Calculated properties

compound & space group & system & theory & remark & result \\
\hline
HfZrO4 & Pc & Ta on Hf's site next to interstitial H, net spin 0 μB at charge 0 and 1 μB at charge -1, in a metastable form at charge -1 & DD-r²SCAN & such values missed their lab check & E$_{em}$^vert (e⁻ capture, initial q = 0) 0.30 eV; vertical optical ionization energy, electron to the conduction band, initial charge state -1 2.12 eV \\
4H-SiC & P63mc & vacancy of Si next to interstitial F, on the hexagonal site of Si, net spin 1 μB at charge 0 and 2 μB at charge -1 & DD-r²SCAN & the spin is unsure; may be a broken-symmetry spin state; such values missed their lab check & E$_{em}$^vert (e⁻ capture, initial q = 0) 1.14 eV; vertical optical ionization energy, electron to the conduction band, initial charge state -1 1.85 eV; vertical emission energy for radiative hole capture at charge state -1 1.65 eV; Franck-Condon photoionization energy for hole release from charge 0 2.37 eV \\
bixbyite In2O3 & Ia-3 & Ag on In's site, on the In site with 6 O neighbours at a mean 2.18 Å, net spin 0 μB at charge +2 and 1 μB at charge +1 & HSE06 hybrid DFT & a lower electronic state was found; such energies were too low in their lab check & E$_{em}$^vert (e⁻ capture, initial q = +2) 1.14 eV \\
quartz (SiO$_{2}$) & P3$_{2}$21, #154 & F-H pair (F$_{O}$–H$_{i}$), net spin 1 μB at charge +1 and 0 μB at charge 0 & DD-r²SCAN & one charge is never the lowest (negative U); such values missed their lab check & E$_{em}$^vert (e⁻ capture, initial q = +1) 3.21 eV; vertical optical ionization energy, electron to the conduction band, initial charge state 0 10.13 eV; vertical emission energy for radiative hole capture at charge state 0 0.45 eV; Franck-Condon photoionization energy for hole release from charge +1 7.37 eV \\
hexagonal La2O3 & P-3m1 & Si on La's site, net spin 0 μB at charge +1 and 1 μB at charge 0 & HISS & one charge is never the lowest (negative U); depends on the cell's size; the host also self-traps holes; such values missed their lab check & vertical emission energy for radiative hole capture at charge state 0 4.25 eV \\
rutile TiO$_{2}$ & P4$_{2}$/mnm, #136 & Ti-site Ru (Ru$_{Ti}$), net spin 2 μB at charge +2 and 3 μB at charge +1 & DD-r²SCAN & depends on the cell's size; such values missed their lab check & E$_{em}$^vert (e⁻ capture, initial q = +2) 2.10 eV \\
GaAs & - & Ga-site Rh (Rh$_{Ga}$), net spin 1 μB at charge +1 and 2 μB at charge 0 & r2SCAN meta-GGA & the spin is unsure; such energies were too low in their lab check & E$_{em}$^vert (e⁻ capture, initial q = +1) 0.53 eV; vertical optical ionization energy, electron to the conduction band, initial charge state 0 0.74 eV; vertical emission energy for radiative hole capture at charge state 0 0.21 eV; Franck-Condon photoionization energy for hole release from charge +1 0.43 eV \\
monoclinic HfO2 & P21/c & Al on Hf's site next to Al on Hf's site, net spin 1 μB at charge -1 and 0 μB at charge -2, in a metastable form at charge -2 & DD-r²SCAN & one charge is never the lowest (negative U); the host also self-traps holes; such values missed their lab check & vertical emission energy for radiative hole capture at charge state -2 0.48 eV; Franck-Condon photoionization energy for hole release from charge -1 3.82 eV \\
AlN & - & Ca-vacancy pair (Ca$_{Al}$–v$_{Al}$), net spin 0 μB at charge 0 and 1 μB at charge -1 & HSE06 hybrid DFT & a lower electronic state was found; such energies were too low in their lab check & E$_{em}$^vert (e⁻ capture, initial q = 0) 2.38 eV; vertical optical ionization energy, electron to the conduction band, initial charge state -1 4.63 eV; vertical emission energy for radiative hole capture at charge state -1 0.96 eV; Franck-Condon photoionization energy for hole release from charge 0 3.21 eV \\
monoclinic ZrO$_{2}$ & P2$_{1}$/c, #14 & Zr-site Sb (Sb$_{Zr}$), net spin 1 μB at charge 0 and 0 μB at charge -1 & r2SCAN meta-GGA & one charge is never the lowest (negative U); the host also self-traps holes; such energies were too low in their lab check & vertical emission energy for radiative hole capture at charge state -1 1.18 eV; Franck-Condon photoionization energy for hole release from charge 0 3.24 eV \\
ZnGaInO$_{4}$ & P2/m, #10 & Al-Li pair (Al$_{Ga}$–Li$_{Zn}$), with its cations ordered, net spin 2 μB at charge +1 and 1 μB at charge 0 & HISS & the pair isn't bound at some charges; such values missed their lab check & E$_{em}$^vert (e⁻ capture, initial q = +1) 1.86 eV; Franck-Condon photoionization energy for hole release from charge +1 2.18 eV \\
beta-Ga$_{2}$O$_{3}$ & - & N-H pair (N$_{O}$–H$_{i}$), on the O site with 3 Ga neighbours at a mean 1.87 Å, net spin 1 μB at charge +1 and 0 μB at charge 0, in a metastable form at charge 0 & HSE06 hybrid DFT & one charge is never the lowest (negative U); the host also self-traps holes; such energies were too low in their lab check & vertical emission energy for radiative hole capture at charge state 0 1.52 eV; Franck-Condon photoionization energy for hole release from charge +1 3.73 eV \\
β-Si$_{3}$N$_{4}$ & P6$_{3}$/m, #176 & P-O pair (P$_{Si}$–O$_{i}$), net spin 0 μB at charge +1 and 1 μB at charge 0, in a metastable form at charge 0 & DD-r²SCAN & the pair isn't bound at some charges; such values missed their lab check & E$_{em}$^vert (e⁻ capture, initial q = +1) 0.82 eV; vertical optical ionization energy, electron to the conduction band, initial charge state 0 4.30 eV; vertical emission energy for radiative hole capture at charge state 0 2.65 eV; Franck-Condon photoionization energy for hole release from charge +1 6.13 eV \\
cubic diamond (C) & - & substitutional Ir (Ir$_{C}$), net spin 0 μB at charge +1 and 1 μB at charge 0 & DD-r²SCAN & such values missed their lab check & E$_{em}$^vert (e⁻ capture, initial q = +1) 2.02 eV; vertical optical ionization energy, electron to the conduction band, initial charge state 0 2.65 eV; vertical emission energy for radiative hole capture at charge state 0 2.94 eV; Franck-Condon photoionization energy for hole release from charge +1 3.56 eV \\
rutile GeO$_{2}$ & - & Ge-site Ag (Ag$_{Ge}$), net spin 2 μB at charge -1 and 1 μB at charge -2 & HISS & such values missed their lab check & E$_{em}$^vert (e⁻ capture, initial q = -1) 0.56 eV; vertical optical ionization energy, electron to the conduction band, initial charge state -2 2.60 eV; vertical emission energy for radiative hole capture at charge state -2 2.44 eV; Franck-Condon photoionization energy for hole release from charge -1 4.48 eV \\
sapphire (Al$_{2}$O$_{3}$) & - & Al-site Pt (Pt$_{Al}$), net spin 1 μB at charge -2 and 0 μB at charge -3 & HSE06 hybrid DFT & one charge is never the lowest (negative U); such energies were too low in their lab check & E$_{em}$^vert (e⁻ capture, initial q = -2) 0.43 eV; vertical optical ionization energy, electron to the conduction band, initial charge state -3 3.59 eV; vertical emission energy for radiative hole capture at charge state -3 4.53 eV; Franck-Condon photoionization energy for hole release from charge -2 7.69 eV \\
hexagonal BN & - & interstitial H (H$_{i}$), net spin 1 μB at charge 0 and 0 μB at charge -1 & DD-r²SCAN & one charge is never the lowest (negative U); such values missed their lab check & E$_{em}$^vert (e⁻ capture, initial q = 0) 2.34 eV; vertical optical ionization energy, electron to the conduction band, initial charge state -1 4.58 eV; vertical emission energy for radiative hole capture at charge state -1 2.15 eV; Franck-Condon photoionization energy for hole release from charge 0 4.40 eV \\
diamond cubic Si & Fd-3m & Sn on Si's site next to Zn on Si's site, net spin 0 μB at charge 0 and 1 μB at charge -1 & HSE06 hybrid DFT & such energies were too low in their lab check & E$_{em}$^vert (e⁻ capture, initial q = 0) 0.56 eV; vertical optical ionization energy, electron to the conduction band, initial charge state -1 0.78 eV; vertical emission energy for radiative hole capture at charge state -1 0.36 eV; Franck-Condon photoionization energy for hole release from charge 0 0.58 eV \\
GaN & - & Ge-N pair (Ge$_{Ga}$–N$_{i}$), net spin 1 μB at charge +1 and 0 μB at charge 0 & DD-r²SCAN & such values missed their lab check & E$_{em}$^vert (e⁻ capture, initial q = +1) 0.87 eV; vertical optical ionization energy, electron to the conduction band, initial charge state 0 2.48 eV; vertical emission energy for radiative hole capture at charge state 0 1.21 eV; Franck-Condon photoionization energy for hole release from charge +1 2.82 eV \\
cubic Y$_{2}$O$_{3}$ & - & Y-site Bi (Bi$_{Y}$), on the Y site with 6 O neighbours at a mean 2.28 Å, net spin 1 μB at charge -1 and 0 μB at charge -2, in a metastable form at charge -2 & DD-r²SCAN & one charge is never the lowest (negative U); such values missed their lab check & E$_{em}$^vert (e⁻ capture, initial q = -1) 0.11 eV; vertical optical ionization energy, electron to the conduction band, initial charge state -2 2.76 eV \\
zinc-blende GaP & F-43m & Re on Ga's site, net spin 0 μB at charge 0 and 1 μB at charge -1 & HSE06 hybrid DFT & such energies were too low in their lab check & E$_{em}$^vert (e⁻ capture, initial q = 0) 0.29 eV; vertical optical ionization energy, electron to the conduction band, initial charge state -1 0.63 eV; vertical emission energy for radiative hole capture at charge state -1 1.63 eV; Franck-Condon photoionization energy for hole release from charge 0 1.97 eV \\